Computed values

1. Sr$_{2}$HfC$_{4}$N$_{8}$ [Pmna]: r2SCAN net moment 0.00 μB/atom
2. NiTaB$_{2}$(201) surface [Pnma], no spin: r2SCAN work function 4.77 eV
3. NaLi2PS4 [Pna21]: r2SCAN volume 22.5 Å³/atom
4. NaSnP [P63mc]: r2SCAN electronic permittivity 8.90
5. AlMg$_{2}$Na$_{5}$F$_{12}$ [R3]: r2SCAN density 3.02 g/cm³, energy above competing phases 33 meV/atom, cohesive energy 4.57 eV/atom
6. Ga$_{3}$InSeS$_{3}$ [P3m1]: rev-vdW-DF2 energy of formation -0.60 eV/atom
7. Ti$_{3}$Te [Pm$\bar{3}$m]: r2SCAN largest atomic moment 0.63 μB, lead of parallel spins over the best other order -17.7 meV per magnetic atom
8. layered VLiO$_{2}$: r2SCAN+U energy of formation -2.48 eV/atom